formula	case	method	remark	VBM exchange splitting ΔEex (minority − majority) [eV]
In2O3 (Ia-3) with Pb on 3.12% of the In sites (9.5×10²⁰ cm⁻³)	periodic array of neutral dopants, site beside 6 O, at the undoped r2SCAN lattice, site symmetry 2, no spin-orbit coupling	HSE06 on r2SCAN geometries	not checked against measurements; another form is close in energy, and other methods may prefer it; unreliable, as the coarse k-mesh may polarize the carriers falsely; its carriers are neither clearly free nor bound	0.025